NbN (niobium mononitride) (P-6m2, no. 187), one C atom captured by the Nb monovacancy, C next to 1 N, host N displaced off the lattice sites by r2SCAN meta-GGA -> shortest C-N distance 1.32 Å, distance of C from the nearest ideal N site (a vacated one) 0.08 Å, distance of C from the nearest vacated Nb site 2.3 Å